Calculated properties

Calculations on an O atom (bonded to 1 In and 3 Zn; 3.63 Å from the defect) at an O vacancy (charge +2; the missing O was bonded to 1 In and 4 Zn; nearest metals Zn at 2.0 Å, Zn at 2.0 Å, In at 2.3 Å, Zn at 2.8 Å and Zn at 2.9 Å) in amorphous ternary oxide containing indium and zinc in a mole ratio of 1 to 3 with r²SCAN (remark: such values missed their lab check; a learned potential made the glass) yield a C_Q (e²qQ/h) of ¹⁷O of 2.93 MHz and a quadrupole asymmetry parameter η of 0.35. With optB88-vdW//rev-vdW-DF2, we obtain for the dissociation of adsorbed C₂H₂ into adsorbed CHC and H on Mo(111) (remark: not checked against measurements) a reaction energy relative to isolated adsorbed species, without coadsorbate interactions of -0.33 eV. With PBE0-D3(BJ), we obtain for the gas-phase reaction ZnEtCl → ZnCl + Et (remark: the same calculation in ωB97M-V missed its lab check) a bond strength as the dissociation enthalpy at T = 298 K of 275.4 kJ mol⁻¹ and a reaction entropy at 298 K and 1 bar of 169 J/(mol K). With B2GP-PLYP-D3(BJ)//ωB97X-D3(BJ), we obtain for the gas-phase dissociative ionization e⁻ + RhCp(CO)(N2) → Rh(CO)(N2) + Cp⁺ + 2 e⁻ (remark: not checked against measurements) a minimum energy thermochemically required for the reaction at 0 K of 11.67 eV. Calculations on the N_O–C_O pair in baddeleyite-type HfO₂ (charge 0, spin 1/2, on the O site with 4 Hf at a mean 2.20 Å and the O site with 3 Hf at a mean 2.08 Å, about C1 symmetry, nucleus: Hf with 6 O at 2.05 to 2.25 Å and 1 N at 2.55 Å, 3.87 Å from the atom with the most spin) with DD-PBE0 on HSE06 geometries (remark: this charge is never the stable one; the isotropic part lacks core polarization) yield a ¹⁷⁷Hf isotropic hyperfine parameter a_iso of 11.9 MHz and a dipolar ¹⁷⁷Hf hyperfine coupling constant T (A∥ = a_iso + 2T) of 1.49 MHz. Calculations on an O atom (neighbours Ga at 1.92 Å (which has 3 O), Zn at 1.93 Å (3 O), Zn at 1.94 Å (4 O), Zn at 2.08 Å (4 O); 2.83 Å from the defect) at an O vacancy (charge 0; the missing O was bonded to 2 Ga and 1 Zn; nearest metals Ga at 1.5 Å, Ga at 1.6 Å, Zn at 1.9 Å, Zn at 3.1 Å and Ga at 3.7 Å) in InGaZnO₄ (amorphous, low density, 5.24 g/cm³) with r²SCAN (remark: not checked against measurements; a learned potential made the glass; with the core hole its sign may differ) yield an initial-state chemical shift of the O 1s binding energy from its mean in the defect-free film of 0.96 eV and an initial-state O 1s core-level shift (CLS) from the same atom's binding energy in the pristine structure of 0.62 eV. Calculations on RuF4 adsorbed on Ru/Si-terminated CsCl-type RuSi(110) with rev-vdW-DF2 yield a nearest-neighbour distance from adsorbate Ru to surface Ru of 2.42 Å, a closest F(ads)–Si(surf) contact of 1.80 Å and an intra-adsorbate Ru–F bond length of 2.12 Å. Calculations on the reaction [C4H10O3P]* + Ru(dmbd)(CO)3 → [C4H10O3P]Ru(dmbd)(CO)2* + CO (Ru(dmbd)(CO)3 = tricarbonyl(2,3-dimethylbutadiene)ruthenium) at a full inhibitor layer of butylphosphonic acid (bound by BuPO3H2 + OH* → PC4H10O3* + H2O; 3.4 per nm²) on amorphous SiO₂ with 4.1 OH per 100 Å² of surface (supercell area of 1.45 nm²) with r2SCAN+rVV10 (remark: an unconfirmed saddle; one patch of a glass that a learned potential made; the slab has a lower form) yield a transition-state Bader charge of the reacting O atom of -1.52 e, a transition-state Bader charge of the reacting Ru atom of 0.89 e and a transition-state Bader charge of the reacting C atom of 1.10 e. Calculations on the Langmuir–Hinshelwood step TiHF₃* + H* → TiF₃* + H₂* on the Al-terminated (110) face of γ-TiAl with r2SCAN+rVV10//rev-vdW-DF2 (remark: this method puts whole depositions too far uphill; the energy of spin polarization is rev-vdW-DF2's; the slab's lower magnetic state isn't used) yield a reaction energy relative to isolated adsorbed species, without coadsorbate interactions of 1.36 eV. Calculations on the elementary step *Al(CH₃CH(CH₂)CH₃)2Cl → *Al(CH₃CH(CH₂)CH₃)Cl + *CH₃CH(CH₂)CH₃ over the Al-terminated Al₃Ta (110) facet with RPBE//rev-vdW-DF2 (remark: this method puts whole depositions too far uphill; a pose with a barely broken bond is lower) yield a reaction energy relative to isolated adsorbed species, without coadsorbate interactions of -0.18 eV. Calculations on the aqueous conversion of [Cu(H2O)4]⁺ (tetrahedral, singlet) to [Cu(H2O)2]⁺ (linear, singlet) (water gained or lost referenced to the liquid) with ωB97M-V/SMD//B3LYP-D4 with no outer waters (remark: not checked against measurements) yield a standard Gibbs energy difference (products − reactants) at 25 °C of -0.9 kJ mol⁻¹. Calculations on Ir_Si in 4H-SiC (4H polytype, Si(h) site, q = +1, no phonon-carrier scattering, defect concentration 1×10²⁰ cm⁻³) with r2SCAN + T-matrix and Boltzmann transport (remark: this method missed its lab check on dopants that give free carriers; the defect's scattering is probably a little low) yield a mean phonon-defect scattering rate τ⁻¹ at a frequency of 2 THz of 5.6 ns⁻¹, a mean phonon-defect scattering rate τ⁻¹ at a frequency of 3 THz of 230 ns⁻¹, a mean phonon-defect scattering rate τ⁻¹ at a frequency of 4 THz of 390 ns⁻¹, a mean phonon-defect scattering rate τ⁻¹ at a frequency of 6 THz of 64 ns⁻¹, a mean phonon-defect scattering rate τ⁻¹ at a frequency of 8 THz of 59 ns⁻¹ and a mean phonon-defect scattering rate τ⁻¹ at a frequency of 12 THz of 83 ns⁻¹.